{"compound": "amorphous Al2O3 with 7.2 OH per nm², carrying the product of O-H* + RuCp2 → O-Ru(C5H5)* + CpH", "system": "reaction Ru(C5H5)* + H2 → RuH* + CpH, 1.11 nm² cell", "method": "r²SCAN+rVV10", "remark": "one patch of a glass that a learned potential made; the slab has a lower form", "dTS(H–C) of the bond formed in the reaction [Å]": 1.11, "dTS(Ru–H) of the bond formed in the reaction [Å]": 1.55, "H-H distance at the transition state, for a bond that the reaction breaks [Å]": 2.58, "lower bound for the imaginary normal-mode frequency of the first-order saddle point [cm^-1]": 152}
{"compound": "amorphous Ta2O5 at an OH density of 4.7 per nm² with adsorbed Mo(cht)(CO)2*, formed by loss of CO from Mo(cht)(CO)3", "system": "reaction Mo(cht)(CO)2* + H2 → MoH(CO)2(cht·H)* (with further changes of bonds), 1.27 nm² supercell", "method": "r²SCAN+rVV10", "remark": "one patch of a glass that a learned potential made; other bonds change too; the slab has a lower form", "dTS(H–C) of the bond formed in the reaction [Å]": 1.58, "dTS(Mo–H) of the bond formed in the reaction [Å]": 1.76, "H-H distance at the transition state, for a bond that the reaction breaks [Å]": 1.08, "lower bound for the imaginary normal-mode frequency of the first-order saddle point [cm^-1]": 1010}
{"compound": "a-Si3N4 with 4.3 F/nm² and 4.3 NH/nm²", "system": "reaction N-H* + RuCp2 → N-Ru(C5H5)* + CpH (RuCp2 = bis(cyclopentadienyl)ruthenium), 1.16 nm² supercell", "method": "r²SCAN+rVV10", "remark": "one patch of a glass that a learned potential made; the slab has a lower form", "dTS(H–C) of the bond formed in the reaction [Å]": 1.33, "dTS(Ru–N) of the bond formed in the reaction [Å]": 2.17, "dTS(N–H) of the bond cleaved in the reaction [Å]": 1.38, "Ru-C interatomic distance at the TS geometry (min. of 5 bonds broken in the reaction) [Å]": 2.27, "longest ruthenium–carbon distance in the transition state among the 5 such bonds broken in the reaction [Å]": 3.06, "lower bound for the imaginary normal-mode frequency of the first-order saddle point [cm^-1]": 1165}
{"compound": "Cu(111) (clean surface)", "system": "reaction C8H20NSi* + H2O → SiMe2(nBu)(NMe2) + OH* at a full inhibitor layer of butyl(dimethylamino)dimethylsilane (bound by SiMe2(nBu)(NMe2) → SiC8H20N* + ½ H2; 1.3 per nm²), 1.48 nm² supercell", "method": "r²SCAN+rVV10", "dTS(H–C) of the bond formed in the reaction [Å]": 1.47, "dTS(O–H) of the bond cleaved in the reaction [Å]": 1.16, "C-Cu interatomic distance at the TS geometry (min. of 3 bonds broken in the reaction) [Å]": 2.30, "longest carbon–copper distance in the transition state among the 3 such bonds broken in the reaction [Å]": 3.06, "dTS(N–Cu) of the bond cleaved in the reaction [Å]": 2.39, "lower bound for the imaginary normal-mode frequency of the first-order saddle point [cm^-1]": 1013}
{"compound": "rutile SnO2(110), hydroxylated (terminal OH: 4.7 nm⁻², bridging OH: 4.7 nm⁻²)", "system": "reaction O-H* + RuCp2 → O-Ru(C5H5)* + CpH (RuCp2 = bis(cyclopentadienyl)ruthenium), 1.29 nm² supercell", "method": "r²SCAN+rVV10", "remark": "other bonds change too; sensitive to the slab's thickness", "dTS(H–C) of the bond formed in the reaction [Å]": 1.11, "dTS(Ru–O) of the bond formed in the reaction [Å]": 2.85, "dTS(O–H) of the bond cleaved in the reaction [Å]": 2.15, "Ru-C interatomic distance at the TS geometry (min. of 5 bonds broken in the reaction) [Å]": 2.18, "longest ruthenium–carbon distance in the transition state among the 5 such bonds broken in the reaction [Å]": 2.43, "lower bound for the imaginary normal-mode frequency of the first-order saddle point [cm^-1]": 117}